α-quartz SiO2 (space group P3221), vacancy of Si, net spin 1 μB at charge -1 and 0 μB at charge -2, in a metastable form at charge -2; HISS (remark: one charge is never the lowest (negative U)); generalised configuration coordinate offset ΔQ between the -1 and -2 charge states: 5.13 amu^½ Å; peak atomic displacement for the -1/-2 charge-state pair: 0.68 Å
am-InGaZnO4, O atom (bonded to 1 In, 1 Ga and 2 Zn; 3.36 Å from the defect) at interstitial H (charge -1; as a hydroxyl; nearest metals Zn at 2.2 Å, Zn at 2.3 Å, Ga at 2.4 Å, In at 2.7 Å and In at 3.0 Å); r²SCAN (remark: such values missed their lab check; a learned potential made the glass; it may ionize in a larger cell; metals trap two of the electrons, and in HSE06 such forms are almost never as stable as charge +1; includes a lasting rearrangement of the glass; the sign means little, as η is near 1); ¹⁷O quadrupolar coupling constant C_Q: 2.31 MHz; quadrupolar asymmetry: 0.97